First-principles data

| Formula | Space group | System | Method | Calculated bandgap energy [eV] |
|---|---|---|---|---|
| Ga2AlBN4 | P3m1 | - | GW (G0W0 from PBE) | 4.43 |
| HfVS4 | P-3m1 | - | DFT-LDA | 0.00 |
| trigonal AlGaInP₃ | P3m1 | +2% biaxial strain in the (0001) plane, other dimensions held | DFT (PBE) | 1.05 |
| In3Cu5O4 | C2 | -2% biaxial strain in the (001) plane | vdW-DF-cx | 0.00 |